{"compound": "In3Te", "space_group": "Imm2", "method": "r2SCAN+rVV10", "interband contribution to ε2 at 0.5 eV": 16, "interband contribution to ε2 at 0.75 eV": 28, "interband contribution to ε2 at 1 eV": 31, "interband contribution to ε2 at 1.25 eV": 26, "interband contribution to ε2 at 1.5 eV": 32, "interband contribution to ε2 at 2 eV": 44}
{"compound": "cerium actinium cobalt oxide CeAc₂CoO₆", "space_group": "#14", "method": "r2SCAN+U shifted to the HSE06 gap", "refractive index n (λ → ∞)": 2.10, "high-frequency dielectric constant ε∞": 4.40, "n at 589 nm": 2.15, "Δn(λ → ∞)": 0.027, "Δn at 589 nm": 0.029, "Abbe coefficient": 26}
{"compound": "Ba₂Sr₂Zn₃ intermetallic", "space_group": "#166", "method": "r2SCAN", "mean net atomic charge of Ba from Bader analysis [e]": 0.93, "mean net atomic charge of Sr from Bader analysis [e]": 1.19, "mean net atomic charge of Zn from Bader analysis [e]": -1.42}
{"compound": "Ce2Co15Al2", "space_group": "R-3m", "method": "r2SCAN", "elastic constant C11 [GPa]": 243, "elastic constant C12 [GPa]": 132, "elastic constant C13 [GPa]": 93.2, "elastic constant C33 [GPa]": 260, "elastic constant C44 [GPa]": 41.1, "elastic constant C14 [GPa]": -15.0}
{"compound": "Ag6V2O5(AsO4)2", "space_group": "C2/c", "method": "r2SCAN shifted to the HSE06 gap", "calculated absorption onset energy minus bandgap [eV]": 0.12, "photon energy at which the direct absorption coefficient reaches 10 μm⁻¹ [eV]": 3.33, "589 nm absorption coefficient due to k-conserving transitions [per μm]": 0.00, "theoretical maximum power conversion efficiency of a 0.5 μm thick solar cell from direct absorption [%]": 7.5}
{"compound": "La₄SiBiTe₂", "space_group": "#10", "method": "r2SCAN+rVV10", "Te 5p-band center vs. EF (occupied states) [eV]": -3.59}
{"compound": "Ca₂RhGa intermetallic", "space_group": "#160", "method": "r2SCAN+rVV10", "volume-normalised absorption cross-section of a small spherical particle in water over 400–700 nm [μm²/μm³]": 30, "volume-normalised absorption cross-section of a small spherical particle in water over 700–1350 nm [μm²/μm³]": 12}
{"compound": "C₁₄H₉O₁₀S₂Yb", "space_group": "#2", "method": "r2SCAN+rVV10", "elastic constant C24 [GPa]": -10.3, "elastic constant C25 [GPa]": -12.8, "elastic constant C26 [GPa]": 12.4, "elastic constant C34 [GPa]": -23.7, "elastic constant C35 [GPa]": -29.6, "elastic constant C36 [GPa]": 16.2}
{"compound": "rubidium lithium lead oxide RbLiPbO₂", "space_group": "#12", "method": "r2SCAN+rVV10", "valence-band separation Ev1 − Ev2 [eV]": 0.37}
{"compound": "Sn₂BrCl₃", "space_group": "#12", "method": "r2SCAN+rVV10 shifted to the HSE06 gap", "refractive index at 589 nm in a direction 18° from the a axis": 2.07, "refractive index n for 589 nm light polarised at 42° to the c axis": 2.22, "real part of the refractive index for E ∥ b at 589 nm": 2.25}
{"compound": "Ca₄IrPd intermetallic", "space_group": "#15", "method": "r2SCAN", "remark": "elastically unstable", "elastic constant C11 [GPa]": 75.1, "elastic constant C12 [GPa]": 16.4, "elastic constant C13 [GPa]": 22.2, "elastic constant C22 [GPa]": 65.0, "elastic constant C23 [GPa]": 24.2, "elastic constant C33 [GPa]": 77.4}
{"compound": "Ta6Mo", "space_group": "I4/mmm", "method": "r2SCAN", "elastic constant C11 [GPa]": 300, "elastic constant C12 [GPa]": 171, "elastic constant C13 [GPa]": 167, "elastic constant C33 [GPa]": 288, "elastic constant C44 [GPa]": 59.3, "elastic constant C66 [GPa]": 60.9}
{"compound": "double hexagonal close-packed Ce", "space_group": "P63/mmc", "method": "r2SCAN", "product of resistivity and electron mean free path along the least favourable axis [×10⁻¹⁶ Ω m²]": 9.70}
{"compound": "Ni₃Ir intermetallic", "space_group": "#65", "method": "r2SCAN", "Ir local moment [μB]": 0.42}
{"compound": "KDy(SO4)2·H2O", "space_group": "P21/c", "method": "r2SCAN", "electron density-of-states effective mass [m_0]": 0.61, "effective density of states for electrons at T = 300 K [per cm³]": 1.2e+19, "energy of the next conduction band above the lowest one [eV]": 0.04, "effective mass of a hole (m*h) [m_0]": 28, "hole DOS mass mdh [m_0]": 17, "hole effective density of states (Nv) at 300 K [per cm³]": 1.8e+21}
{"compound": "α-bismuth tetratitanate", "method": "r2SCAN+SOC", "VB spin splitting [meV]": 0.00, "spin-splitting parameter α of the valence band [eV Å]": 0.00, "CB spin splitting [meV]": 0.00, "spin-splitting parameter α of the conduction band [eV Å]": 0.00}